First-principles data

Crystal & Symmetry & Method & Result \\
\hline
barium pernitride & C2/c, #15 & r2SCAN+rVV10 & density 5.05 g/cc; density of states at the Fermi energy 0.47 per eV per atom \\
Li$_2$SnGeO$_4$ & C2, #5 & DFT-r2SCAN & density 4.66 g/cc; signed distance to the hull of all other phases (positive above) 103 meV atom⁻¹; cohesive energy (E$_{coh}$) 4.55 eV atom⁻¹ \\